First-principles data

Calculations on the reaction O-H* + Hf(MeCp)2Me(OMe) → O-Hf(MeCp)2(OMe)* + CH4 (Hf(MeCp)2Me(OMe) = methoxo(methyl)bis(methylcyclopentadienyl)hafnium) on a-Al₂O₃ with an OH site density of 7.2 sites/nm² (2.22 nm² slab cell, gas phase at 10 Pa) with transition-state theory on r²SCAN+rVV10 (remark: this method missed its lab check on sticking probabilities; one patch of a glass that a learned potential made; the slab has a lower form) yield a log10 of the reverse rate constant in s⁻¹ (250 °C) of -9.0 and a log10 of the reaction probability per collision (250 °C) of -2.3. Calculations on the reaction Ru(dmbd)(CO)3 → Ru(CO)3* + dmbd* (Ru(dmbd)(CO)3 = tricarbonyl(2,3-dimethylbutadiene)ruthenium) at a full inhibitor layer of trimethoxy(propyl)silane (bound by Si(nPr)(OMe)3 → SiC5H13O2* + CH3O*; 1.7 per nm²), less one molecule per cell, on clean (100)-oriented TiN surface (1.78 nm² slab cell, gas phase at 10 Pa) with transition-state theory on rev-vdW-DF2//r²SCAN+rVV10 (remark: not checked against measurements; an unconfirmed saddle; its electronic state is in doubt; with estimated vibrations) yield a log10 of the reverse rate constant in s⁻¹ (250 °C) of -3.6. Calculations on the reaction [C3H7O]* + Mo(CO)6 → [C3H7O]Mo(CO)5* + CO at a full inhibitor layer of isopropanol (bound by iPrOH → C3H7O* + ½ H2; 4.0 per nm²), less one molecule per cell, on pristine W(110) (1.48 nm² slab cell, gas phase at 10 Pa) with transition-state theory on r²SCAN+rVV10 (remark: not checked against measurements; from a constrained structure, not a true saddle; other bonds change too; the top may be a constrained point on the way into the layer; with estimated vibrations) yield a log10 of the reverse rate constant in s⁻¹ (250 °C) of -23.3. With transition-state theory on optB88-vdW//r²SCAN+rVV10, we obtain for the reaction C2H3O2* + NH3 → AcOH + NH2* at a full inhibitor layer of acetic acid (bound by AcOH → C2H3O2* + ½ H2; 7.6 per nm²) on pristine Ru(0001) (1.57 nm² slab cell, gas phase at 10 Pa) (remark: r2SCAN+rVV10 missed its lab check on layers' densities and losses) a log10 of the reverse rate constant in s⁻¹ (250 °C) of 12.7 and a log10 of the reaction probability per collision (250 °C) of -13.8. Calculations on the reaction Ru(EtCp)* + H2 → RuH(EtCp)* + H* (with that H on an atom that held the fragment) on β-Si3N4(0001) with 6.0 OH and 6.0 NH per nm², carrying the product of O-H* + Ru(EtCp)2 → O-Ru(EtCp)* + EtCpH (1.50 nm² slab cell, gas phase at 10 Pa) with transition-state theory on rev-vdW-DF2//r²SCAN+rVV10 (remark: not checked against measurements; the slab has a lower form) yield a log10 of the reverse rate constant in s⁻¹ (250 °C) of 8.9. Calculations on the reaction Ta(NMe2)5 → C10H29N5Ta* + H* (by C-H scission; Ta(NMe2)5 = pentakis(dimethylamido)tantalum) at a full inhibitor layer of acetic acid (bound by AcOH → C2H3O2* + ½ H2; 6.7 per nm²) on pristine Cu(111) (1.48 nm² slab cell, gas phase at 10 Pa) with transition-state theory on rev-vdW-DF2//r²SCAN+rVV10 (remark: not checked against measurements; a higher saddle may lie on the way; a product has no bond to the surface, and might desorb; the inhibitors move aside, over an unknown barrier; with estimated vibrations) yield a log10 of the reverse rate constant in s⁻¹ (250 °C) of 2.3. With transition-state theory on rev-vdW-DF2//r²SCAN+rVV10, we obtain for the reaction O-H* + GeH4 → O-GeH3* + H2 on a-SiO₂ with an OH site density of 4.1 sites/nm² (1.45 nm² slab cell, gas phase at 10 Pa) (remark: this method missed its lab check on sticking probabilities; one patch of a glass that a learned potential made; the slab has a lower form) a log10 of the reverse rate constant in s⁻¹ (250 °C) of -4.5 and a log10 of the reaction probability per collision (250 °C) of -16.0. Calculations on the reaction N-H* + Hf(MeCp)2Me2 → N-Hf(MeCp)2Me* + CH4 (with that N pulled off the surface in the product's settled form, so that the unit has no bond to the surface; Hf(MeCp)2Me2 = dimethylbis(methylcyclopentadienyl)hafnium) on AlN(0001), with NH2 on three in four of the top Al atoms and NH3 on the rest (1.00 nm² cell, gas at 10 Pa) with transition-state theory on HSE06-D3(BJ)//r²SCAN+rVV10 (remark: r2SCAN+rVV10 missed its lab check on sticking probabilities; a product has no bond to the surface, and might desorb; the polar slab has an unscreened field; the saddle covers only part of the step) yield a log10 of the reverse rate constant in s⁻¹ (250 °C) of -4.8. Calculations on the reaction O-H* + HfCp(NMe2)3 → O-Hf(C5H5)(NMe2)2* + HNMe2 (HfCp(NMe2)3 = (cyclopentadienyl)tris(dimethylamido)hafnium) at a full inhibitor layer of bis(dimethylamino)dimethylsilane (bound by SiMe2(NMe2)2 + H* → SiC4H12N* + C2H7N; 1.7 per nm²) on a-HfO₂ with an OH site density of 6.7 sites/nm² (1.19 nm² slab cell, gas phase at 10 Pa) with transition-state theory on HSE06-D3(BJ)//r²SCAN+rVV10 (remark: not checked against measurements; a product has no bond to the surface, and might desorb; a surface atom is drawn up, over an unknown barrier; one patch of a glass that a learned potential made; with estimated vibrations) yield a log10 of the reverse rate constant in s⁻¹ (250 °C) of 3.9. Calculations on the reaction Ru(tmm)(CO)3 → C7H5O3Ru* + H* (by C-H scission; Ru(tmm)(CO)3 = tricarbonyl(trimethylenemethane)ruthenium) at a full inhibitor layer of bis(dimethylamino)dimethylsilane (bound by SiMe2(NMe2)2 → SiC6H17N2* + ½ H2; 2.0 per nm²) on bare Mo(110) (1.54 nm² cell, gas at 10 Pa) with transition-state theory on r²SCAN+rVV10 (remark: not checked against measurements; an unconfirmed saddle; the inhibitors move aside, over an unknown barrier; with estimated vibrations) yield a log10 of the reverse rate constant in s⁻¹ (250 °C) of 9.5 and a log10 of the reaction probability per collision (250 °C) of -0.1. Calculations on the reaction Ru(dmbd)(CO)3 → C9H9O3Ru* + H* (by C-H scission; Ru(dmbd)(CO)3 = tricarbonyl(2,3-dimethylbutadiene)ruthenium) on pristine Pt(111) (1.07 nm² slab cell, gas phase at 10 Pa) with transition-state theory on rev-vdW-DF2//r²SCAN+rVV10 (remark: this method missed its lab check on sticking probabilities; its electronic state is in doubt; with estimated vibrations) yield a log10 of the reverse rate constant in s⁻¹ (250 °C) of 7.3 and a log10 of the reaction probability per collision (250 °C) of 0.0. With transition-state theory on r²SCAN+rVV10, we obtain for the reaction HfCpCl3 → Hf(C5H5)Cl2* + Cl* (HfCpCl3 = trichloro(cyclopentadienyl)hafnium) on hydroxylated monoclinic ZrO₂(1̄11) facet bearing 4.5 bridging OH groups per square nanometer (1.33 nm² slab cell, gas phase at 10 Pa) (remark: this method missed its lab check on sticking probabilities) a log10 of the reverse rate constant in s⁻¹ (250 °C) of 2.9.